First-principles data

According to PBEsol, Mg3 N2 in P-3m1 has a harmonic mean of the directional hole effective masses of 0.395 m₀. According to r2SCAN, Al1 Ca2 Li1 Se4 in I-4 has a harmonic mean of the directional hole effective masses of 2.015 m₀, a Voigt–Reuss–Hill shear modulus of 8.29 GPa, an E_Hill of 22.97 GPa, a c11 of 51.64 GPa and a c12 of 32.93 GPa. According to r2SCAN, Bi1 Ca2 O6 Sb1 in R-3 (remark: doubtful) has a harmonic mean of the directional hole effective masses of 1.701 m₀. According to SCAN, Au1 K5 O2 Se1 in P4/mmm (remark: doubtful) has a harmonic mean of the directional hole effective masses of 2.235 m₀.